{"compound": "HfPt3Se6Te2", "space_group": "#156", "method": "SCAN+rVV10", "density of states within about 0.4 eV of the Fermi energy [states/eV per atom]": 0.221}
{"compound": "Hf5Zr3Pt2Cu2", "space_group": "#8", "system": "at 6 GPa", "method": "PBEsol", "density of states within about 0.4 eV of the Fermi energy [states/eV per atom]": 0.641}